DFT results

Crystal & Space group & Method & Calculated energy band gap [eV] \\
\hline
GaTlZnSe$_2$Te$_2$ & C2, no. 5 & DFT-LDA & 0.18 \\
Al$_3$Sr$_3$Si$_2$SbO$_{14}$ & P321, no. 150 & AM05 & 4.17 \\